Calculated properties

Compound & Space group & Functional & Average distance from the Co site to its first coordination shell [angstrom] \\
\hline
monoclinic Ag7Co3 & No. 12 & r²SCAN & 2.681 \\